Calculated properties

[the free ion's multiplets] Pr₂HfAs₂F₄ in P-3m1, trigonal: effective paramagnetic moment μ_eff of the isolated f-electron ion at 300 K = 3.6 μB
[the free ion's multiplets] TmY₇Ac₈O₂₄ in P-1, triclinic: effective paramagnetic moment μ_eff of the isolated f-electron ion at 300 K = 7.6 μB